First-principles data

[GFN1-xTB (tight binding)] W4S5Se3 [Pm], -0.5% biaxial strain in the (001) plane: energy relative to the unstrained cell = 0.613 meV/atom, mean in-plane stress, positive in tension = -1.133 GPa
[r²SCAN] hexagonal SrMg3 [#194], +0.75% biaxial strain in the (0001) plane (remark: doubtful): energy relative to the unstrained cell = 0.229 meV/atom
[rVV10] hcp metallic silver, +1.5% biaxial strain in the (11-20) plane (remark: doubtful): energy relative to the unstrained cell = 3.605 meV/atom
[GGA-PBE] ZnCu2 [I4/mmm], +2% biaxial strain in the (001) plane (remark: doubtful): energy relative to the unstrained cell = 0.843 meV/atom
[PET-OMat-S+D3(BJ) (machine-learned potential)] monoclinic LaScBr4Cl2 [#6], -0.75% uniaxial strain along [001]: energy relative to the unstrained cell = 1.579 meV/atom, uniaxial stress, positive in tension = 0.039 GPa
[GFN1-xTB (tight binding)] MoSSe, 2D sheet, -2% biaxial strain in its plane: energy relative to the unstrained cell = 8.181 meV/atom, mean in-plane stress, positive in tension = -2.142 N/m
[GGA-PBE] Ba3SrNb2O9 [P63/mmc], -0.75% biaxial strain in the (0001) plane: energy relative to the unstrained cell = 1.108 meV/atom, mean in-plane stress, positive in tension = -1.266 GPa
[PBEsol+D3] tetragonal silver indium ditelluride [#115], +1.2% shear strain between [001] and [110]: energy relative to the unstrained cell = 0.242 meV/atom, shear stress = 0.188 GPa